Computed values

Rb2AgVSe4 (Fddd), (100) surface plane, 7.4 Å thick by vdW-DF2 (remark: doubtful: it includes the strain energy of another functional's geometry) → surface energy per unit area 0.67 J m⁻²
MgNiSi3 (I4mm), neutral Si vacancy (V_Si) (5-fold site), pure-element reservoirs, 25-atom supercell by r2SCAN meta-GGA → E_form 1.22 eV
FeCo4Pd4Pt (Pmm2) by r2SCAN meta-GGA → electronic DOS in a window of about ±0.4 eV centered on the Fermi energy 0.796 states/eV per atom, spin polarization near the Fermi level -64.78 %, largest single-site spin moment (m_max) 3.221 μB
InGaBAs3 (P1), neutral In antisite on the Ga site (In_Ga) (site 1 of 2), 24 atoms/cell by rev-vdW-DF2 → calculated HOMO-LUMO gap 0.048 eV
La2Ir (P-3m1), (10-10) surface, 3.6 Å film by MGGAC → work function φ 3.06 eV
InGa2B2P5 (R3m), (11-20) surface plane, 3.6 Å thick by DFT-LDA → valence band maximum below the vacuum level 5.73 eV
Au6CuSn12 (R-3), (0001) surface plane, 7.6 Å thick by r2SCAN+rVV10 → work function φ 4.37 eV
PtAu (Pmmn) by DFT (PBEsol) → atomic volume 16.0 A^3/atom
IrCu2 (P-3m1), (0001) surface plane, 6.3 Å thick by r2SCAN meta-GGA → work function φ 5.13 eV
Hf3ZrCo4Ni4In4 (P-43m) by PBEsol+DMFT → largest paramagnetic-state d-shell local moment at long times 0.665 μB, largest instantaneous d-shell moment m_inst 1.503 μB, m*/m_band 1.941
La2CoMnO6 (R-3), Re substitutional on Mn (Re_Mn), sublattice concentration 1/4 by r2SCAN meta-GGA (remark: doubtful) → electronic DOS in a window of about ±0.4 eV centered on the Fermi energy 0.144 states/eV per atom, spin polarization near the Fermi level -56.42 %, net spin magnetisation per cell 17.29 μB, largest single-site spin moment (m_max) 2.927 μB
AgNCO (P2_1/m), Hg substitutional on Ag (Hg_Ag), sublattice concentration 1/8 by PET-OMat-S+D3(BJ) (machine-learned potential) → substitution energy E_sub 0.61 eV
Pb6SnTe7 (R-3), Bi substitutional on Te (Bi_Te) (next to 5 Pb and 1 Sn), sublattice concentration 1/14 by HSE06 hybrid DFT (remark: doubtful: the cells may differ in a second way, such as a distortion that only some of them made, so their differences needn't come from the stated change) → calculated largest gap near EF 0.736 eV
Ta3NbSe3S3 (Pm) by r2SCAN meta-GGA → D_calc 8.341 g/cm^3, ⟨dNN⟩ 2.491 angstrom, lattice parameter along the a axis 6.431 angstrom, b 3.392 angstrom, lattice constant c 9.126 angstrom, β angle of the conventional unit cell 104.3 deg
Sc3Pd2Cu (P-3m1), (10-10) surface plane, 8.0 Å thick by r2SCAN meta-GGA → ⟨dNN⟩ 2.681 angstrom, slab thickness between the outermost nuclei 6.555 angstrom, minimum interatomic distance 2.625 angstrom
Ni4Cu3Zn (I4/mmm), (100) surface plane, 4.0 Å thick by HSE06 hybrid DFT → spin polarization near the Fermi level 3.01 %, largest single-site spin moment (m_max) 0.922 μB